compound; symmetry; system; theory; remark; result; experiment
Ba2ZnN2; I4/mmm; -; r²SCAN; -; phonon thermal conductivity κph in the direction where it is highest, from the Boltzmann equation with r2SCAN at room temperature 3.27 W/m·K; -
ordered Mg0.8Cd0.2Te(120) surface; I-4; -; r2SCAN+rVV10; -; valence band maximum below the vacuum level 6.0 eV; -
Co2P-type MnFeP; -; -; r²SCAN; -; "shear modulus G 109 GPa; Young's modulus of elasticity 273 GPa"; -
CuHgSI; Pna2_1; -; r2SCAN+rVV10; -; "density 6.79 g/cm^3; decomposition energy (negative if stable) 20 meV per atom; atomization energy per atom 2.61 eV per atom"; CuHgSI (orthorhombic, low-temperature): density 6.71 g/cm³
SrCa2UN4; Fmm2; (001) surface; r²SCAN; may be polar; surface formation energy 1.3 J m-2; -
CuSnIrS4; P4_122; -; r2SCAN+rVV10; -; B0 102 GPa; -
CaRhIn4; Pmma; -; r2SCAN with the coupling to phonons; -; r2SCAN electronic specific heat coefficient γ, including any spin-orbit correction 3.35 mJ/(mol K²); -
LiVO3; R-3; -; phonons at Γ and the response to a field (r2SCAN); -; "static dielectric constant used in AMSET 23.4; effective phonon energy for polar optical scattering 75 meV"; -
fresnoite-type K2V3O8; -; -; r2SCAN+U; -; lowest zone-centre optical mode frequency 42 1/cm; -
Y4NiAu3; Amm2; -; r2SCAN with spin-orbit coupling; -; average spin splitting at the Fermi level (r2SCAN) 56 meV; -
CaBeO2(210) surface; P2_12_12_1; -; r²SCAN; -; surface formation energy 1.0 J m-2; -
V6SiC3; P21/m; -; r²SCAN; -; E_form -0.5 eV per atom; -